Simulation summary

crystal, system, functional, remark, saddle-point energy relative to the isolated reactants [eV], energy barrier with respect to the adsorbed state [eV]
a-SiO2 (4.1 OH/nm²), "reaction O-H* + Mo(NMe2)4 → O-Mo(NMe2)3* + HNMe2 (Mo(NMe2)4 = tetrakis(dimethylamido)molybdenum) at a full inhibitor layer of (dimethylamino)trimethylsilane (bound by SiMe3(NMe2) + H* → SiC3H9* + C2H7N; 2.8 per nm²), 1.45 nm² periodic slab model", HSE06-D3(BJ)//r2SCAN+rVV10, "not checked against measurements; from a constrained structure, not a true saddle; one patch of a glass that a learned potential made; the slab has a lower form", 2.12, 2.70